Computed values

compound	symmetry	functional	result
LaAlO3 (lanthanum aluminum oxide)	P-1, no. 2	r2SCAN	conduction-band effective mass 0.60 mₑ
Sr2PtGa7	P-4m2	r2SCAN	principal EFG component Vzz at the Sr site -1.81 ×10²¹ V/m²; Sr-site field-gradient asymmetry parameter 0.01; modulus of the strontium nuclear quadrupole coupling e²Qq/h 13.3 MHz; highest ν_NQR(Sr) 2.22 MHz
Ca3(AsO4)2 (tricalcium arsenate)	R-3m, no. 166	HSE06	computed band gap Eg 6.14 eV
Ni5(SeO3)4Br2	P-1, no. 2	r²SCAN+U	bulk modulus 58 GPa